DFT results

[r2SCAN] Y3RhPtIn3Ge (space group #174): Fermi-level density of states g(EF) in the presence of SOC = 0.44 per eV per atom
[r2SCAN] TaNb14Ir (space group #65): Fermi-level density of states g(EF) in the presence of SOC = 1.14 per eV per atom, spin-orbit-corrected cohesive energy E_coh = 6.54 eV/atom
[r2SCAN] Na3PaPu2S6 (space group C2/m): Fermi-level density of states g(EF) in the presence of SOC = 0.60 per eV per atom
[r2SCAN] Sc4Pt2AgZn (space group R-3m): Fermi-level density of states g(EF) in the presence of SOC = 0.59 per eV per atom
[r2SCAN] HfNb5C4 (space group C2/m): Fermi-level density of states g(EF) in the presence of SOC = 0.37 per eV per atom, spin-orbit-corrected cohesive energy E_coh = 7.48 eV/atom
[r2SCAN] HfPdZn (space group P4/mmm): Fermi-level density of states g(EF) in the presence of SOC = 0.29 per eV per atom
[r²SCAN+rVV10] LaMgBi2 (space group #123): Fermi-level density of states g(EF) in the presence of SOC = 0.53 per eV per atom
[r2SCAN] BaCu2Au9 (space group I41/amd): Fermi-level density of states g(EF) in the presence of SOC = 0.29 per eV per atom